First-principles data

Calculations on HgAl2TeSe3 (P1) with r2SCAN+rVV10 yield a bulk modulus K of 39 GPa.

Calculations on LiCoPt2 (P4/mmm) with DFT (r2SCAN) yield a bulk modulus K of 115 GPa.